Computed values

Q: What does r2SCAN give for half-Heusler TaRhSn?
A: The density is 11.47 g/cc, the formation energy ΔEcp relative to the most competing phases is -111 meV/atom and the cohesive energy Ec is 6.08 eV per atom.

Task: estimate the r2SCAN+U result for Cu1 Gd3 O6 (space group P-1) (temperature: 300).
Answer: Γ_4ph/Γ_total of heat-carrying phonons at 300 K (r2SCAN+U, BTE) 15.1 % and thermal-conductivity-weighted median phonon mean free path Λ50 at 300 K (Boltzmann transport, r2SCAN with Hubbard U) 15.6 nm